Within DFT-PBEsol, CePdAl3 in I4mm is found to have a formation enthalpy of -0.62 eV per atom.
CsHgBrI2 in P21/m was studied in DFT (LDA) (remark: doubtful: it includes the strain energy of another functional's geometry), where its formation enthalpy equals -1.14 eV per atom.
Within MACE-MPA-0 (machine-learned potential), SrPdZnSn2 in P4/nmm is found to have a formation enthalpy of -0.58 eV per atom.
Zr6ZnBiSb in P-6 was studied in OFR2 (remark: doubtful: it includes the strain energy of another functional's geometry), where its formation enthalpy equals -0.49 eV per atom.
Au5Sn4 in I4/m was studied in DFT-PBEsol, where its formation enthalpy equals -0.07 eV per atom.
Within r2SCAN+rVV10, Mo2STe3 in C2/m is found to have a formation enthalpy of -0.47 eV per atom.
Within MACE-MPA-0 (machine-learned potential), YAu2In in P63/mmc is found to have a formation enthalpy of -0.70 eV per atom.
Within DFT-PBEsol, Ti2BN in Cmcm is found to have a formation enthalpy of -1.45 eV per atom.
Within PET-MAD-S 1.6+D3(BJ) (machine-learned potential), HfZrSn6S16 in Cm is found to have a formation enthalpy of -0.93 eV per atom.
Within DFT-PBEsol, Hf5Sb4 in I4/m is found to have a formation enthalpy of -0.45 eV per atom.
Ba2AlBiO6 in Fm-3m was studied in SevenNet-l3i5 (machine-learned potential), where its formation enthalpy equals -2.21 eV per atom.
CaZnIn4 in Cmcm was studied in DFT-r2SCAN, where its formation enthalpy equals -0.27 eV per atom.
Within DFT-HSE06, Hf2TiGe2 in C2/m is found to have a formation enthalpy of -0.64 eV per atom.
Within DFT-PBEsol, Ca2Mg2Ag3Au5In4 in Cm is found to have a formation enthalpy of -0.42 eV per atom.
Within PET-OMAD-S (machine-learned potential), ScZr2Bi in Cmcm is found to have a formation enthalpy of -0.43 eV per atom.
Within PBEsol+D3, BaSr2Cu3As3 in R32 (remark: doubtful: it includes the strain energy of another functional's geometry) is found to have a formation enthalpy of -0.74 eV per atom.
Within WC, MnCu3Te4 in P-43m is found to have a formation enthalpy of -0.04 eV per atom.
Fe3Co2Ni5 in P2/m was studied in DFT-PBEsol, where its formation enthalpy equals -0.03 eV per atom.
Within DFT-HSE06, BaPt2GeBi in P21/m (remark: doubtful: it includes the strain energy of another functional's geometry) is found to have a formation enthalpy of -0.80 eV per atom.
Pt6Zn2PbSb3 in Pm was studied in SevenNet-l3i5 (machine-learned potential), where its formation enthalpy equals -0.38 eV per atom.
Within WC, Y3TaO7 in C2221 (remark: doubtful: it includes the strain energy of another functional's geometry) is found to have a formation enthalpy of -3.50 eV per atom.
A 2D sheet of WSnS4 in C2/m (1 layer) was studied in r2SCAN+D3(BJ), where its formation enthalpy equals -0.34 eV per atom.
Within DFT (LDA), CoTeS in P3m1 (remark: doubtful: it includes the strain energy of another functional's geometry) is found to have a formation enthalpy of -0.38 eV per atom.
wurtz-stannite AgCd2GaSe4 in Pmn21 was studied in TM (remark: doubtful: it includes the strain energy of another functional's geometry), where its formation enthalpy equals -0.44 eV per atom.
Hg4S3Te in Pmn21 was studied in DFT-PBEsol, where its formation enthalpy equals -0.20 eV per atom.
Y4RhAl in F-43m was studied in DFT (LDA) (remark: doubtful: it includes the strain energy of another functional's geometry), where its formation enthalpy equals -0.49 eV per atom.
RbLiSnBr3Cl3 in P1 was studied in DFT-PBEsol, where its formation enthalpy equals -1.35 eV per atom.
Within DFT-r2SCAN, Y9ZnGa2 in Cmmm is found to have a formation enthalpy of -0.28 eV per atom.
Within DFT-HSE06, Au8Al in I4/mmm (remark: doubtful: it includes the strain energy of another functional's geometry) is found to have a formation enthalpy of -0.10 eV per atom.
ZrW2O8 in C2/c was studied in DFT-PBEsol, where its formation enthalpy equals -2.54 eV per atom.
Within vdW-DF3-opt2, SrCa2Zn3 in P4/mmm (remark: doubtful: it includes the strain energy of another functional's geometry) is found to have a formation enthalpy of -0.27 eV per atom.
Within OFR2, Sr3InAlSi2 in Imm2 (remark: doubtful: it includes the strain energy of another functional's geometry) is found to have a formation enthalpy of -0.48 eV per atom.